Simulation summary

According to optB88-vdW//rev-vdW-DF2, the reaction Ru(EtCp)(dmpd)* + O* → Ru(CH3C(CH2)CHC(CH2)CH2)(EtCp)* + OH* on Ru(10-15) (dmpd: 2,4-dimethylpentadienyl) (remark: this method puts whole depositions too far uphill) has a reaction energy relative to isolated adsorbed species, without coadsorbate interactions of -0.86 eV.
At the rev-vdW-DF2 level, the reaction CHOH* → COH* + H* on Sc/Si-terminated ScSi(010) (axes c < a < b) (remark: not checked against measurements; the program warned about an electronic state) shows a reaction energy relative to isolated adsorbed species, without coadsorbate interactions of 0.10 eV.
According to rev-vdW-DF2 on r2SCAN+rVV10 geometries, the reaction B-O + H2O → B-OH + H-O of one molecule with one B-O bond in borosilicate glass with four B to 15 Si (modelled as Si30B8O72) (at one 1.36 Å bond picked as typical, with the attacked B bonded to 3 O, and the leaving O to 1 B and 1 Si at an angle of 125° to the bond) (remark: the same calculation in r2SCAN+rVV10 missed its lab check on reaction energies; the glass is a bond-switching model) has an energy of reaction from the separated gas molecule and glass, negative when energetically favored of -0.09 eV.
At the optB88-vdW//rev-vdW-DF2 level, SiH$_{2}$F$_{2}$(ads) → SiHF$_{2}$(ads) + H(ads) on tetragonal MoSi$_{2}$(110) (Mo/Si termination) (remark: not checked against measurements) shows a reaction energy relative to isolated adsorbed species, without coadsorbate interactions of -0.01 eV.
According to r2SCAN+rVV10//rev-vdW-DF2, Cu(111): SiH$_{2}$OC(CH$_{3}$)(CHC(CH$_{3}$)(O))* -> SiHOC(CH$_{3}$)(CHC(CH$_{3}$)(O))* + H* (remark: not checked against measurements) has a reaction energy relative to isolated adsorbed species, without coadsorbate interactions of -0.01 eV.
According to r2SCAN+rVV10//rev-vdW-DF2, the decomposition of surface-bound SiF$_{2}$CH$_{3}$ to surface-bound SiFCH$_{3}$ and fluorine adatom on W(110) (remark: not checked against measurements) has a reaction energy relative to isolated adsorbed species, without coadsorbate interactions of 0.16 eV.
At the rev-vdW-DF2//r2SCAN+rVV10 level, the reaction O-[C3H9Si]* + HfCp2Cl2 → O-Hf(C5H5)2Cl* + [C3H9Si]Cl (HfCp2Cl2 = dichlorobis(cyclopentadienyl)hafnium) at a full inhibitor layer of (dimethylamino)trimethylsilane (bound by SiMe3(NMe2) + H* → SiC3H9* + C2H7N; 2.5 per nm²) on amorphous HfO2 with 6.7 OH per nm² (1.19 nm² cell) (remark: not checked against measurements; one patch of a glass that a learned potential made) shows a reaction energy including product desorption, relative to the separated reactants of 0.19 eV.
At the rev-vdW-DF2 level, the elementary step CH$_{3}$F* → CH$_{3}$* + F* at the Al/Ni-terminated (110) surface of NiAl (remark: not checked against measurements) shows a reaction energy relative to isolated adsorbed species, without coadsorbate interactions of -1.08 eV.
At the RPBE//rev-vdW-DF2 level, the decomposition of surface-bound CH$_{3}$NC(CH$_{3}$)NCH to surface-bound CH$_{3}$NC(CH$_{3}$)NC and hydrogen adatom on Rh(111) (remark: not checked against measurements) shows a reaction energy relative to isolated adsorbed species, without coadsorbate interactions of -0.38 eV.
According to HSE06-D3(BJ)//r2SCAN+rVV10, the reaction N-H* + SiMe2(NMe2)2 → N-SiMe2(NMe2)* + HNMe2 (SiMe2(NMe2)2 = bis(dimethylamino)dimethylsilane) on a-Si$_{3}$N$_{4}$ slab terminated by NH$_{2}$ (4.3 nm⁻²) and NH (4.3 nm⁻²) (1.16 nm² supercell) (remark: not checked against measurements; its edge-sharing tetrahedra may be unusually reactive; one patch of a glass that a learned potential made; the slab has a lower form) has a reaction energy to the adsorbed products, relative to the separated reactants of -1.10 eV, a reaction energy including product desorption, relative to the separated reactants of -0.62 eV and a desorption energy of the gaseous by-product of 0.48 eV.
At the optB88-vdW//rev-vdW-DF2 level, the surface reaction HCOOH(ads) + F(ads) → HCOO(ads) + HF(ads) on Mo(111) (remark: not checked against measurements) shows a reaction energy relative to isolated adsorbed species, without coadsorbate interactions of 0.50 eV.
According to optB88-vdW//rev-vdW-DF2, the reaction Ru(acac)(CO)2* → Ru(acac)(CO)* + CO* on Al-terminated RuAl(100) (acac: acetylacetonate) (remark: this method puts whole depositions too far uphill) has a reaction energy relative to isolated adsorbed species, without coadsorbate interactions of 0.78 eV.